First-principles data

At the r2SCAN+D3(BJ)-ATM level, rhombohedral ZnAu₂Sr (R-3m, no. 166) shows a volume of 23 Å³/atom.